Crystal, Space group, System, Method, Remark, Substitution energy E_sub [eV]
AgAl4, C2/m, "Si substituting for Al, 1 in 24", MS0, doubtful: it includes the strain energy of another functional's geometry, 0.89
TaPtSe2Te2, #164, "point defect Bi_{Se}, 1 out of 8", rVV10, -, 0.50
In4Sn3O12, P1, "Hg substituting for In (site 3 of 4), 1 in 8", rev-vdW-DF2, doubtful: it includes the strain energy of another functional's geometry, 4.50
Ir3Zn, I4/mmm, "Cd substituting for Zn, 1 in 8", DFT (r2SCAN), -, 1.29
nickel boride Ni2B, #140, "point defect Be_{Ni}, 1 out of 16", hybrid DFT (HSE06), doubtful: it includes the strain energy of another functional's geometry, -0.60
CuAu-type NbIr, -, "point defect Ni_{Ir}, 1 out of 16", hybrid DFT (HSE06), -, 0.94
palladium gold silicide Pd2AuSi4, #166, "point defect Ge_{Si} (7-fold site), 1 out of 28", DFT (r2SCAN), -, 0.27
rhombohedral Bi2Te3, -, "point defect Se_{Te} (6-fold site), 1 out of 21", r2SCAN+D3(BJ), -, -0.27
Ge2BiInTe5, #156, "point defect Pb_{In}, 1 out of 4", MACE-MPA-0 (machine-learned potential), doubtful: it includes the strain energy of another functional's geometry, 0.07
CaBi2TiO6, R3, "Sb substituting for Bi (3-fold site), 1 in 6", DFT (r2SCAN), -, -0.05
magnesium tin oxide MgSnO2, #40, "point defect N_{O} (next to 1 Mg and 3 Sn), 1 out of 16", optB88-vdW, doubtful: it includes the strain energy of another functional's geometry, 4.54
vanadium chromium boride V2CrB6, #191, "point defect Zr_{V}, 1 out of 12", SevenNet-l3i5 (machine-learned potential), -, 0.11